Computed values

Compound & Symmetry & Method & Remark & Result \\
\hline
4H-SiC with an amorphous yttrium oxide overlayer & - & dielectric-dependent PBE0 & a learned potential made the glass & calculated electronic band gap of the insulating layer 5.46 eV \\
orthorhombic beryllium silicon nitride (010)/rhombohedral boron (01-12) heterojunction & - & r2SCAN+rVV10 with HSE06 band edges & - & valence-band offset (film minus the substrate) -3.58 eV; conduction-band offset (film minus the substrate) 0.866 eV \\
rock-salt lithium fluoride (100) on tetragonal germanium dioxide (110), fit 3 & - & r2SCAN+rVV10 & - & ideal work of separation (W_sep) 0.429 J m⁻²; minimum atom–atom distance between film and substrate 2.05 Å; interface dipole 0.0427 eV \\
vanadium (110)/rhombohedral trifluoride-type aluminum fluoride (01−12) interface & - & r2SCAN+rVV10 & this method failed a lab check: a work of adhesion's change between two substrates & separation work 1.10 J m⁻²; min(W_sep, 2γ_metal) 1.10 J m⁻²; contact angle θ 128 degrees \\
Ta3MoNi2B4 & Cm & r²SCAN & - & volume 10.8 Å3/atom \\
Sc2Ti5B8C3 & P3m1 & r²SCAN & - & volume 9.6 Å3/atom \\
cubic titanium carbide (100) on fcc copper (111) & - & r2SCAN+rVV10 & - & ideal work of separation (W_sep) 2.46 J m⁻²; minimum atom–atom distance between film and substrate 2.13 Å; work function of the film minus that of the substrate -0.339 eV \\
hexagonal titanium (0001) on hexagonal boron nitride (0001) & - & r2SCAN+rVV10 & this method failed a lab check: work of separation & ideal work of separation (W_sep) 1.01 J m⁻² \\